Computed values

We ran DFT-HSE06 on AgBi4Cu3W8O32 (space group P-1) and found that its ΔH_f is -1.71 eV per atom.
We ran r2SCAN+D4 on rhombohedral ScSbS3 (space group R3m) and found that its ΔH_f is -1.19 eV per atom.
We ran DFT-r2SCAN on the (001) surface of YSc2SbTe3 (space group P21/m) and found that its molecular H2O adsorption energy (DFT, r2SCAN) is -0.92 eV.
When orthorhombic Au4Sb2O5 (space group Pnna) is calculated with DFT-HSE06, the computed smallest valence-to-conduction band separation at the same k-point is 2.55 eV, the theoretical density is 9.83 g/cm^3 and the energy relative to competing phases is 355 meV atom⁻¹.
When triclinic Zn8Ge4Si4SbP15 (space group P1) is calculated with r2SCANh, the V/N is 19.8 Å³/atom.
We ran r2SCANh on MAX-phase Ti2GaN and found that its ΔH_f is -1.35 eV per atom.
When triclinic MgSc7Cr8Te8O48 (space group P-1) is calculated with r2SCAN+U, the V/N is 11.2 Å³/atom.
When triclinic V9O17 (space group P-1) is calculated with r2SCAN+U, the theoretical density is 4.65 g/cm^3 and the energy relative to competing phases is 2 meV atom⁻¹.
We ran r2SCAN, against HSE06's band edges on interstitial C in Ba2TiO4 (space group P21/c) and found that its E_C − E_D is 2.44 eV, its acceptor ionization energy is 3.58 eV and its min(E_T − E_V, E_C − E_T) for the deepest defect level is 2.68 eV.
We ran DFT-PBEsol on Y2ZrN3 (space group P-3m1) (face: (0 0 1)) and found that its proportion of the equilibrium crystal habit covered by {001} faces is 0.0 %.
When rhombohedral Ca2Pd6Sb (space group R-3m) is calculated with DFT-r2SCAN, the bulk modulus is 107 GPa.
We ran DFT-r2SCAN on orthorhombic ZrNb2N4 (space group Cmcm) and found that its V/N is 11.2 Å³/atom.
When Y4CuTe3 (space group Cmmm) is calculated with DFT-HSE06, the ΔH_f is -1.18 eV per atom.
When triclinic LiCa7(O2)8(011) surface (space group P1) is calculated with DFT-r2SCAN (remark: may be polar), the γ_surf is 0.68 J/m².
When orthorhombic MoCr2C(011) surface (space group Cmcm) (spin-unpolarized) is calculated with DFT-r2SCAN, the WF is 4.74 eV.
When post-perovskite NaIrO3(011) surface is calculated with r2SCAN+rVV10, the γ_surf is 1.10 J/m².
We ran r2SCAN+U on monoclinic Zn2MnTa2O8 (space group C2/c) and found that its theoretical density is 7.48 g/cm^3 and its energy relative to competing phases is 8 meV atom⁻¹.
When Ba3AlAs3 (space group Cmce) is calculated with DD-r2SCANH with spin-orbit coupling, the energy by which the lowest direct gap exceeds the band gap with the DD-r2SCANH functional is 0.02 eV.
When tetragonal Ti4TaAl3 (space group P4/mmm) is calculated with DFT-r2SCAN, the computed band gap E_g is 0.00 eV.
When FeSi2 (space group Cmce) is calculated with DD-r2SCANH, the energy by which the lowest direct gap exceeds the band gap with the DD-r2SCANH functional is 0.07 eV.
We ran r2SCAN+rVV10 on tetragonal Ti4CoPd (space group P4/mmm) and found that its average formation energy E_f for a vacancy set is 1.65 eV.
We ran optB86b-vdW on tetragonal Ta2Mo3 (space group I4/mmm) and found that its V/N is 16.4 Å³/atom.
We ran DFT-r2SCAN on tetragonal MnPt2 (space group I41/amd) and found that its bulk modulus is 206 GPa.
When cubic Li2CuGe (space group F-43m) is calculated with DFT-r2SCAN, the theoretical density is 4.83 g/cm^3, the energy relative to competing phases is -24 meV atom⁻¹, the crystal binding energy relative to isolated atoms is 3.06 eV per atom and the N(E_F) is 0.25 per eV per atom.
When rhombohedral NiSi64 (space group R-3m) (species: O2) is calculated with DFT-r2SCAN, the energy released on O2 uptake is 9.06 eV per molecule and the O2 uptake by weight in the first reaction step is 106.9 %.
We ran r2SCAN+rVV10 on monoclinic BiSc6Te5 (space group C2/m) (remark: 99% if the elements aren't told apart) and found that its percentage of total facet area from the dominant form in the equilibrium morphology is 66 %.
When tetragonal La2Sc2O(100) surface (space group P4/mmm) is calculated with r2SCAN+rVV10, the γ_surf is 1.25 J/m².
We ran DFT-r2SCAN on the (001) surface of GdNi2Ga (space group Pmma) and found that its meta-GGA (r2SCAN) adsorption energy for *H is -0.385 eV, its E_ads of CO (r2SCAN) is -0.85 eV and its ΔE(H*) − ΔE(CO*) computed with r2SCAN is 0.47 eV.
We ran derived from HSE06, and from the study of self-trapping (r2SCAN, with the carrier's self-interaction removed), with any spin-orbit correction on orthorhombic Rb5YO4 (space group Pmmn) and found that its computed E_g (incl. any SOC shift) − STH level depth is 2.21 eV.
We ran DFT-r2SCAN on rhombohedral MoCo (space group R-3m) and found that its theoretical density is 9.90 g/cm^3, its energy relative to competing phases is 97 meV atom⁻¹, its crystal binding energy relative to isolated atoms is 5.08 eV per atom and its N(E_F) is 0.89 per eV per atom.
We ran DFT-r2SCAN on B2 MnNi (space group Pm-3m) and found that its max. atomic moment is 3.79 μB, its μ_0M_s is 2.25 T, its absolute DOS spin polarization at E_F is 38 % and its energy by which FM order is favored over the best competing order is 141 meV per magnetic atom.
When double perovskite Sr2YOsO6 is calculated with DFT-HSE06, the computed smallest valence-to-conduction band separation at the same k-point is 2.41 eV.